Computed values

monoclinic Ca₂RhGeSn [C2/m], neutral rhodium vacancy (V_Rh), 30-atom supercell, referenced to the pure elements by BLYP (remark: doubtful: it includes the strain energy of another functional's geometry) -> formation energy 1.80 eV
PtCu3Al [R3m], neutral Pt-on-Al antisite, 35-atom cell, from the pure elements by r2SCAN+SOC (remark: doubtful: it includes the strain energy of another functional's geometry) -> formation energy -1.58 eV
rhombohedral TiWHf₂C₄ [R3m], neutral titanium on the tungsten site (Ti_W), 32-atom supercell, referenced to the pure elements by LDA (remark: doubtful: it includes the strain energy of another functional's geometry) -> formation energy -2.12 eV
Ba2CdSe2F2 [P-4m2], neutral Ba interstitial, 28-atom cell, from the pure elements by r2SCAN+D3(BJ) -> formation energy 0.17 eV
tetragonal BiMg₂O₄ [I4₁/amd], neutral bismuth on the magnesium site (Bi_Mg), 28-atom supercell, referenced to the pure elements by HSE06 (remark: doubtful: it includes the strain energy of another functional's geometry) -> formation energy 3.86 eV
Fr2NaAsBr6 [Fm-3m], neutral Na vacancy, 40-atom cell, from the pure elements by PBEsol -> formation energy 3.35 eV
trigonal MoTaS₃Se [P3̄m1], neutral tantalum on the molybdenum site (Ta_Mo), 36-atom supercell, referenced to the pure elements by rVV10 -> formation energy -0.77 eV
Ti2Pt2Se5Te3 [P3m1], neutral Te interstitial, 36-atom cell, from the pure elements by PET-OMat-S (machine-learned potential) (remark: doubtful: it includes the strain energy of another functional's geometry) -> formation energy 1.11 eV
rhombohedral Sc₃LaO₆ [R3], neutral lanthanum vacancy (V_La), 40-atom supercell, referenced to the pure elements by MACE-MPA-0 (machine-learned potential) -> formation energy 10.21 eV
Ta3W4Mo [R3], neutral W-on-Ta antisite, 32-atom cell, from the pure elements by PET-OMat-S (machine-learned potential) -> formation energy 0.26 eV
rhombohedral Au₆PdBa₂Si [R3̄m], neutral palladium on the gold site (Pd_Au), 30-atom supercell, referenced to the pure elements by r2SCAN+D3(BJ)-ATM -> formation energy -0.19 eV
tetragonal NiIr₉W₂ [P4/mmm], neutral iridium on the nickel site (Ir_Ni), 48-atom supercell, referenced to the pure elements by r2SCAN+rVV10 -> formation energy 0.18 eV
monoclinic In₃N₂P [Cc], neutral oxygen in an interstitial position (Oᵢ), 36-atom supercell, referenced to the pure elements by r2SCAN+D3(BJ) -> formation energy -1.11 eV
orthorhombic AuAsTe [Pnma], neutral tellurium vacancy (V_Te), 24-atom supercell, referenced to the pure elements by MACE-MPA-0 (machine-learned potential) -> formation energy 1.13 eV
monoclinic LiH₃NI [P2₁], neutral hydrogen vacancy (V_H) (site 1 of 3), 24-atom supercell, referenced to the pure elements by rVV10 -> formation energy 2.50 eV
orthorhombic Mo₆W₅Ta [Immm], neutral molybdenum vacancy (V_Mo) (next to 2 Ta and 6 W), 24-atom supercell, referenced to the pure elements by r2SCAN+SOC (remark: doubtful: it includes the strain energy of another functional's geometry) -> formation energy 3.66 eV
rhombohedral GaSc₂YN₄ [R3m], neutral yttrium on the scandium site (Y_Sc) (site 3 of 4), 48-atom supercell, referenced to the pure elements by PET-OMAD-S (machine-learned potential) -> formation energy 0.51 eV
Au6Si [P4/mmm], neutral N interstitial, 28-atom cell, Si-rich by PBEsol (remark: doubtful) -> formation energy 2.14 eV
tetragonal ZnWNb₁₄ [P4/mmm], neutral tungsten on the niobium site (W_Nb) (site 2 of 5), 32-atom supercell, referenced to the pure elements by PET-MAD-S 1.6 (machine-learned potential) -> formation energy 0.06 eV
Ti8Sn [I4/mmm], neutral Ti vacancy (next to 1 Sn and 11 Ti), 27-atom cell, Sn-rich by PET-OMAD-S (machine-learned potential) -> formation energy 2.05 eV
triclinic ordered In₀.₈Al₀.₂P₀.₄Sb₀.₆ [P1], neutral antimony vacancy (V_Sb) (site 3 of 3), 30-atom supercell, referenced to the pure elements by SOGGA11 (remark: doubtful: it includes the strain energy of another functional's geometry) -> formation energy 1.16 eV
rhombohedral Ga₄Pt₂RhBa [R3̄m], neutral platinum vacancy (V_Pt), 32-atom supercell, referenced to the pure elements by r2SCAN -> formation energy 2.00 eV
trigonal Al₃AgLa₃Ge₂ [P31m], neutral germanium self-interstitial (Geᵢ), 27-atom supercell, referenced to the pure elements by HSE06 (remark: doubtful: it includes the strain energy of another functional's geometry) -> formation energy 0.63 eV
monoclinic Al₅GaAs₆ [P2], neutral aluminum vacancy (V_Al) (site 3 of 3), 24-atom supercell, referenced to the pure elements by PET-MAD-S 1.6+D3(BJ) (machine-learned potential) -> formation energy 4.36 eV